r2SCAN+rVV10 run on RbH2SeI in Pmma finished: hole density-of-states effective mass = 2.3 m_e, 300 K effective density of valence-band states NV = 8.9e+19 cm⁻³, valence-band separation Ev1 − Ev2 = 0.00 eV
r2SCAN+rVV10 run on CsLiO in Cmce finished: hole density-of-states effective mass = 6.8 m_e, 300 K effective density of valence-band states NV = 4.5e+20 cm⁻³, valence-band separation Ev1 − Ev2 = 0.00 eV
r2SCAN+U+rVV10 run on CrRe2O8 in C2/m finished: hole density-of-states effective mass = 9.8 m_e, 300 K effective density of valence-band states NV = 7.7e+20 cm⁻³, separation of the two highest valence bands in the VBM spin channel = 1.59 eV
r2SCAN+rVV10 run on C4H6CdN8S2 in P21/c finished: hole density-of-states effective mass = 4.5 m_e, 300 K effective density of valence-band states NV = 2.4e+20 cm⁻³, valence-band separation Ev1 − Ev2 = 0.33 eV